DFT results

| crystal | system | theory | remark | result |
|---|---|---|---|---|
| tetragonal (P42/nmc) HfO2 with Sc on 6.25% of the cation sites, compensating vacancies on 1.56% of the O sites and uncompensated vacancies on 1.56% of the O sites | stress-free, one quasi-random Hf30Sc2O62 cell | DFT (r2SCAN) | the same calculation in r2SCAN+rVV10 missed its lab check; the tetragonal cell is distorted, and is tetragonal only on average | mean static dielectric constant at fixed strain 29.2; smallest principal static relative permittivity, strain-clamped 20.1; intermediate principal value of the clamped static dielectric tensor 30.3; highest principal static relative permittivity at constant strain 37.4 |
| polar o-ZrO2 co-doped on the cation sublattice with La (6.25%) and Nb (6.25%) | (001) film, 0% biaxial strain, one Zr28La2Nb2O64 SQS | r²SCAN+rVV10 | not checked against measurements | mean static dielectric constant at fixed strain 27.8; ε⊥ (static, normal to the film plane, fixed strain) 30.5; average ion-clamped dielectric constant ε∞ 5.12; static dielectric tensor component ε11 at fixed strain, with 1 along the long axis a 23.1; ε22^S (static) 30.0; εc at fixed strain (static, polar axis) 30.5 |
| charge-compensated Al/Ga co-doped polar orthorhombic Hf0.5Zr0.5O2 (Pca2_1) with Al on 3.12% and Ga on 3.12% of cation sites and vacancies on 1.56% of O sites | relaxed lattice parameters and positions (zero stress), one Hf15Zr15AlGaO63 SQS, no configurational averaging | DFT (r2SCAN) | - | mean static dielectric constant at fixed strain 25.4; static dielectric tensor component ε11 at fixed strain, with 1 along the long axis a 20.7; ε22^S (static) 26.7; εc at fixed strain (static, polar axis) 28.9 |
| polar orthorhombic (Pca21) ZrO2 with Pb on 9.38% of the cation sites and compensating vacancies on 4.69% of the O sites | stress-free, one quasi-random Zr29Pb3O61 cell | hybrid DFT (HSE06) | - | mean static dielectric constant at fixed strain 28.9; static dielectric tensor component ε11 at fixed strain, with 1 along the long axis a 23.6; ε22^S (static) 27.4; εc at fixed strain (static, polar axis) 35.7 |
| polar orthorhombic (Pca21) ZrO2 with Ba on 3.12% of the cation sites and compensating vacancies on 1.56% of the O sites | (001) film, -3% biaxial strain, one Zr31BaO63 SQS | DFT (r2SCAN) | not checked against measurements | mean static dielectric constant at fixed strain 23.7; ε⊥ (static, normal to the film plane, fixed strain) 27.6; average ion-clamped dielectric constant ε∞ 5.03; static dielectric tensor component ε11 at fixed strain, with 1 along the long axis a 20.3; ε22^S (static) 23.4; εc at fixed strain (static, polar axis) 27.6 |
| ZrO2:Ga,Ta (6.25 and 6.25 cat%, respectively) in the monoclinic P21/c phase | relaxed lattice parameters and positions (zero stress), one Zr28Ga2Ta2O64 SQS, no configurational averaging | DFT (LDA) | - | mean static dielectric constant at fixed strain 20.1; smallest principal static relative permittivity, strain-clamped 16.5; intermediate principal value of the clamped static dielectric tensor 21.0; highest principal static relative permittivity at constant strain 22.7 |
| polar Pca2₁ orthorhombic HfO2 | (001) film, equibiaxial strain +1% (tensile positive) | r²SCAN+rVV10 | not checked against measurements | mean static dielectric constant at fixed strain 21.9; ε⊥ (static, normal to the film plane, fixed strain) 22.0; average ion-clamped dielectric constant ε∞ 4.73; static dielectric tensor component ε11 at fixed strain, with 1 along the long axis a 19.4; ε22^S (static) 24.4; εc at fixed strain (static, polar axis) 22.0 |
| polar orthorhombic (Pca21) ZrO2 with Ti on 6.25% of the cation sites | (001) film, -3% biaxial strain, one Zr30Ti2O64 SQS | DFT (r2SCAN) | not checked against measurements | mean static dielectric constant at fixed strain 25.1; ε⊥ (static, normal to the film plane, fixed strain) 28.2; average ion-clamped dielectric constant ε∞ 5.18; static dielectric tensor component ε11 at fixed strain, with 1 along the long axis a 21.5; ε22^S (static) 25.7; εc at fixed strain (static, polar axis) 28.2 |
| polar orthorhombic (Pca21) HfO2 with Si on 6.25% of the cation sites | (001) film, 0% biaxial strain, one Hf30Si2O64 SQS | DFT (r2SCAN) | not checked against measurements | mean static dielectric constant at fixed strain 24.4; ε⊥ (static, normal to the film plane, fixed strain) 27.3; average ion-clamped dielectric constant ε∞ 4.61; static dielectric tensor component ε11 at fixed strain, with 1 along the long axis a 18.7; ε22^S (static) 27.0; εc at fixed strain (static, polar axis) 27.3 |
| polar orthorhombic (Pca21) HfO2 with Zr on 25% of the cation sites, with the dopants filling adjacent cation planes in turn, normal to the polar phase's c axis | stress-free, Hf24Zr8O64 cell | hybrid DFT (HSE06) | - | mean static dielectric constant at fixed strain 21.7; static dielectric tensor component ε11 at fixed strain, with 1 along the long axis a 19.0; ε22^S (static) 23.6; εc at fixed strain (static, polar axis) 22.4 |
| polar orthorhombic (Pca21) HfO2 with Sm on 18.8% of the cation sites and compensating vacancies on 4.69% of the O sites | relaxed lattice parameters and positions (zero stress), one Hf26Sm6O61 SQS, no configurational averaging | DFT-PBEsol | the polar phase is strongly distorted | mean static dielectric constant at fixed strain 25.8; static dielectric tensor component ε11 at fixed strain, with 1 along the long axis a 22.5; ε22^S (static) 25.5; εc at fixed strain (static, polar axis) 29.4 |
| ZrO2:La,Ta (6.25 and 6.25 cat%, respectively) in the monoclinic P21/c phase | in-plane lattice fixed to the polar phase's (001) plane at -2% biaxial strain, most stable orientation of this phase, one Zr28La2Ta2O64 special quasirandom structure | DFT-PBEsol | not checked against measurements | mean static dielectric constant at fixed strain 21.3; static permittivity normal to the film at fixed strain, with its long axis along the film's normal and its twofold axis in the film's plane 17.5; average ion-clamped dielectric constant ε∞ 5.34; smallest principal static relative permittivity, strain-clamped 17.4; intermediate principal value of the clamped static dielectric tensor 22.0; highest principal static relative permittivity at constant strain 24.5 |
| Y+Nb co-substituted HfO2 with the tetragonal P42/nmc structure (cation-site fractions: 6.25% Y, 6.25% Nb) | relaxed lattice parameters and positions (zero stress), one Hf28Y2Nb2O64 SQS, no configurational averaging | DFT (LDA) | the same calculation in r2SCAN+rVV10 missed its lab check; the cell is held, and may deform if free | mean static dielectric constant at fixed strain 44.9; smallest principal static relative permittivity, strain-clamped 21.5; intermediate principal value of the clamped static dielectric tensor 48.3; highest principal static relative permittivity at constant strain 64.9 |
| polar o-ZrO2 co-doped on the cation sublattice with Gd (6.25%) and Ta (6.25%) | relaxed lattice parameters and positions (zero stress), one Zr28Gd2Ta2O64 SQS, no configurational averaging | DFT (LDA) | - | mean static dielectric constant at fixed strain 25.1; static dielectric tensor component ε11 at fixed strain, with 1 along the long axis a 21.7; ε22^S (static) 27.6; εc at fixed strain (static, polar axis) 26.0 |
| tetragonal (P42/nmc) HfO2 with Mg on 6.25% of the cation sites and Ta on 12.5% of the cation sites | stress-free, one quasi-random Hf26Ta4Mg2O64 cell | hybrid DFT (HSE06) | the same calculation in r2SCAN+rVV10 missed its lab check; the tetragonal cell is distorted, and is tetragonal only on average; functionals disagree widely | mean static dielectric constant at fixed strain 27.4; smallest principal static relative permittivity, strain-clamped 19.0; intermediate principal value of the clamped static dielectric tensor 30.1; highest principal static relative permittivity at constant strain 33.1 |
| (111)-oriented SrTiO3/SrSnO3 perovskite superlattice | 2 and 2 cation planes in turn, stress-free, space group Pc, pseudocubic axes a ≤ b ≤ c, single domain at 0 K and fixed strain | DFT-PBEsol | the same calculation in r2SCAN+rVV10 missed its lab check; omits the quantum motion that keeps real SrTiO3 non-polar | directionally averaged static relative permittivity εr 64.2; out-of-plane εs 36.3; static dielectric tensor component εaa 59.6; static permittivity in the b direction 66.5; c-axis static dielectric constant 66.5 |
| tetragonal ZrO2 (P42/nmc) in which yttrium takes 6.25% of the metal sites by successively filling neighboring metal planes normal to the polar phase's c axis and is compensated by vacancies at 1.56% of the oxygen positions | fully relaxed Zr30Y2O63 supercell | DFT-PBEsol | the same calculation in r2SCAN+rVV10 missed its lab check | mean static dielectric constant at fixed strain 43.0; smallest principal static relative permittivity, strain-clamped 22.4; intermediate principal value of the clamped static dielectric tensor 52.5; highest principal static relative permittivity at constant strain 54.0 |
| monoclinic ZrO2, space group P21/c, doped with calcium (3.12% of cation sites) and containing 1.56% compensating oxygen vacancies | in-plane lattice fixed to the polar phase's (001) plane at +1% biaxial strain, most stable orientation of this phase, one Zr31CaO63 special quasirandom structure | DFT-PBEsol | not checked against measurements | mean static dielectric constant at fixed strain 21.2; static permittivity normal to the film at fixed strain, with its long axis along the film's normal and its twofold axis in the film's plane 17.5; average ion-clamped dielectric constant ε∞ 5.25; smallest principal static relative permittivity, strain-clamped 17.3; intermediate principal value of the clamped static dielectric tensor 23.0; highest principal static relative permittivity at constant strain 23.4 |
| TiO2 with a rutile-type crystal structure | (101) film strained 50% of the way to the lattice of WO2, space group P1, the ideal rutile cell's axes, single domain at 0 K and fixed strain | r²SCAN+rVV10 with PBEsol's Born charges and ε∞ | this method missed its lab check; its symmetry isn't settled; undoped rutile TiO2 comes out much too soft | directionally averaged static relative permittivity εr 220; total (electronic + ionic) out-of-plane dielectric constant 214; static dielectric tensor component εaa 150; static permittivity in the b direction 177; c-axis static dielectric constant 333 |
| O-deficient monoclinic ZrO2 (P21/c) with 1.56% of O sites vacant and uncompensated | pseudomorphic to the polar phase's (111) plane biaxially strained by 0%, adopting its own minimum-energy orientation, Zr32O63 cell | DFT (LDA) | not checked against measurements; the monoclinic phase is strongly distorted | mean static dielectric constant at fixed strain 25.8; clamped static ε⊥, with the long axis at approx. 55° and the twofold axis at approx. 55° to the film normal and the normal within its acute angle 23.2; average ion-clamped dielectric constant ε∞ 5.53; smallest principal static relative permittivity, strain-clamped 17.7; intermediate principal value of the clamped static dielectric tensor 24.1; highest principal static relative permittivity at constant strain 35.7 |
| polar orthorhombic (Pca21) ZrO2 with Be on 3.12% of the cation sites and compensating vacancies on 1.56% of the O sites | (111) film, +2% biaxial strain, one Zr31BeO63 SQS | DFT (LDA) | not checked against measurements | mean static dielectric constant at fixed strain 28.4; ε⊥ (static, normal to the film plane, fixed strain) 30.5; average ion-clamped dielectric constant ε∞ 5.37; static dielectric tensor component ε11 at fixed strain, with 1 along the long axis a 22.0; ε22^S (static) 29.1; εc at fixed strain (static, polar axis) 34.0 |
| monoclinic Hf0.5Zr0.5O2, space group P21/c, doped with yttrium (6.25% of cation sites) and containing 1.56% compensating oxygen vacancies | in-plane lattice fixed to the polar phase's (111) plane at +3% biaxial strain, most stable orientation of this phase, one Hf15Zr15Y2O63 special quasirandom structure | r²SCAN+rVV10 | not checked against measurements | mean static dielectric constant at fixed strain 19.4; ε⊥ at constant strain (long axis ≈55°, twofold axis ≈55° to the film normal, normal within the obtuse monoclinic angle) 19.4; average ion-clamped dielectric constant ε∞ 4.75; smallest principal static relative permittivity, strain-clamped 16.4; intermediate principal value of the clamped static dielectric tensor 20.2; highest principal static relative permittivity at constant strain 21.7 |
| O-deficient monoclinic HfO2 (P21/c) with 1.56% of O sites vacant and uncompensated | pseudomorphic to the polar phase's (111) plane biaxially strained by +2%, adopting its own minimum-energy orientation, Hf32O63 cell | r²SCAN+rVV10 | not checked against measurements | mean static dielectric constant at fixed strain 18.5; ε⊥ at constant strain (long axis ≈55°, twofold axis ≈55° to the film normal, normal within the obtuse monoclinic angle) 19.3; average ion-clamped dielectric constant ε∞ 4.88; smallest principal static relative permittivity, strain-clamped 15.4; intermediate principal value of the clamped static dielectric tensor 19.7; highest principal static relative permittivity at constant strain 20.3 |
| superlattice built from repeated rutile TiO2/GeO2 (110) bilayers | 1 and 3 cation planes in turn, stress-free, space group Pmm2, the ideal rutile cell's axes a ≤ b, single domain at 0 K and fixed strain | DFT-PBEsol | the same calculation in r2SCAN+rVV10 missed its lab check; functionals disagree on whether it's polar; the cell is polar, so this may be a frozen ferroelectric's response; undoped rutile TiO2 comes out much too soft | directionally averaged static relative permittivity εr 34.3; out-of-plane εs 20.8; static dielectric tensor component εaa 25.0; static permittivity in the b direction 25.0; c-axis static dielectric constant 53.0 |